Calculated properties

## intermetallic Nb<sub>6</sub>Pd<sub>7</sub> [R-3m]
r2SCAN meta-GGA results
DOS within ~0.4 eV of E<sub>F</sub>: 1.030 states/eV per atom

## intermetallic PtRh<sub>3</sub>Cu<sub>2</sub>Al<sub>10</sub> [Amm2]
r2SCAN meta-GGA results
DOS within ~0.4 eV of E<sub>F</sub>: 0.263 states/eV per atom

## intermetallic Pd<sub>3</sub>Sn<sub>7</sub> [Im-3m]
DFT (PBEsol) results
remark: doubtful
DOS within ~0.4 eV of E<sub>F</sub>: 0.512 states/eV per atom

## intermetallic MnPd<sub>3</sub>Ag<sub>4</sub> [Immm], spin-paired calculation
LAK results
DOS within ~0.4 eV of E<sub>F</sub>: 0.983 states/eV per atom

## strontium copper oxide Sr<sub>2</sub>Cu<sub>2</sub>O<sub>5</sub> [Pbam], +1.2% uniaxial strain parallel to [100]
r²SCAN+SOC results
DOS within ~0.4 eV of E<sub>F</sub>: 0.464 states/eV per atom

## Zn3Sn3Se4Te2 [C2/m]
rMS-RPBEl results
DOS within ~0.4 eV of E<sub>F</sub>: 0.236 states/eV per atom

## intermetallic Rh<sub>4</sub>Pt<sub>6</sub>NiRu [P-1]
vdW-DF2 results
DOS within ~0.4 eV of E<sub>F</sub>: 1.479 states/eV per atom
spin polarisation of the electronic states near the Fermi level: -0.21 %
max. atomic spin moment m<sub>s</sub>: 0.062 μ_B

## intermetallic NbRu<sub>5</sub>CoAl<sub>5</sub> [I-4m2], pressurized to 9 GPa
rev-vdW-DF2 results
DOS within ~0.4 eV of E<sub>F</sub>: 0.549 states/eV per atom

## Mn<sub>3</sub>O<sub>7</sub>P [R3m]
r2SCAN meta-GGA results
DOS within ~0.4 eV of E<sub>F</sub>: 0.304 states/eV per atom
spin polarisation of the electronic states near the Fermi level: 100 %
max. atomic spin moment m<sub>s</sub>: 3.717 μ_B

## CMnN<sub>2</sub> [P-6m2], at the lattice parameters of FeCN<sub>2</sub>
OFR2 results
DOS within ~0.4 eV of E<sub>F</sub>: 0.340 states/eV per atom
max. atomic spin moment m<sub>s</sub>: 3.969 μ_B

## GaBNSb [P3m1], at 4.5 GPa
rev-vdW-DF2 results
DOS within ~0.4 eV of E<sub>F</sub>: 0.148 states/eV per atom

## SrPdFeAs2 [F222], +0.8% uniaxial strain along [001]
DFT (PBEsol) results
DOS within ~0.4 eV of E<sub>F</sub>: 0.581 states/eV per atom
max. atomic spin moment m<sub>s</sub>: 2.263 μ_B
E<sub>strained</sub> − E<sub>unstrained</sub>: 0.015 meV/atom
axial stress under uniaxial loading (tensile positive): 0.192 GPa

## strontium hafnium ruthenium oxide Sr<sub>4</sub>Hf<sub>3</sub>RuO<sub>12</sub> [P4/mmm]
BEEF-vdW results
DOS within ~0.4 eV of E<sub>F</sub>: 0.231 states/eV per atom
max. atomic spin moment m<sub>s</sub>: 0.002 μ_B

## tantalum niobium silicide TaNb<sub>2</sub>Si<sub>6</sub> [I2<sub>1</sub>2<sub>1</sub>2<sub>1</sub>], I212121 ordering, 33% unlike pairs
DFT (PBEsol) results
DOS within ~0.4 eV of E<sub>F</sub>: 0.322 states/eV per atom
energy relative to the ordered C222 structure: 0.084 meV/atom

## Ba5SrLa2In8 [I4/mmm], +2% biaxial strain in the (100) plane, other dimensions held
r2SCAN meta-GGA results
DOS within ~0.4 eV of E<sub>F</sub>: 0.647 states/eV per atom
E<sub>strained</sub> − E<sub>unstrained</sub>: 6.659 meV/atom
avg. in-plane stress (+ = tension): 1.415 GPa

## CHf<sub>2</sub>Mn<sub>2</sub>Si<sub>2</sub> [I4/mmm], spins antiparallel between neighbouring (001) planes
DFT (PBEsol) results
DOS within ~0.4 eV of E<sub>F</sub>: 0.665 states/eV per atom
max. atomic spin moment m<sub>s</sub>: 0.760 μ_B
total energy relative to the ferromagnetically initialized calculation: -1.77 meV per Mn atom

## intermetallic Nb<sub>15</sub>Co [Cmmm]
DFT (PBEsol) results
DOS within ~0.4 eV of E<sub>F</sub>: 1.187 states/eV per atom

## tantalum platinum selenide TaPt<sub>3</sub>Se<sub>8</sub> [C2/m], -0.8% uniaxial strain parallel to [001]
rVV10 results
DOS within ~0.4 eV of E<sub>F</sub>: 0.342 states/eV per atom
E<sub>strained</sub> − E<sub>unstrained</sub>: 0.329 meV/atom
axial stress under uniaxial loading (tensile positive): -0.667 GPa

## CoCu6Al7 [P2/m]
DFT-LDA results
DOS within ~0.4 eV of E<sub>F</sub>: 0.258 states/eV per atom

## AgP<sub>2</sub>S<sub>6</sub>W [P2/c]
DFT-LDA results
DOS within ~0.4 eV of E<sub>F</sub>: 0.160 states/eV per atom

## intermetallic CaPdSn<sub>4</sub> [Cmcm]
DFT (PBEsol) results
DOS within ~0.4 eV of E<sub>F</sub>: 0.452 states/eV per atom

## TaMo15 [Pm-3m]
HSE12 results
DOS within ~0.4 eV of E<sub>F</sub>: 0.399 states/eV per atom

## molybdenum nickel antimonide MoNi<sub>9</sub>Sb<sub>2</sub> [P4/mmm]
DFT (PBEsol) results
DOS within ~0.4 eV of E<sub>F</sub>: 0.948 states/eV per atom

## ScTiTa2O8 [P2]
mBEEF results
DOS within ~0.4 eV of E<sub>F</sub>: 0.231 states/eV per atom
spin polarisation of the electronic states near the Fermi level: 99.18 %
max. atomic spin moment m<sub>s</sub>: 0.857 μ_B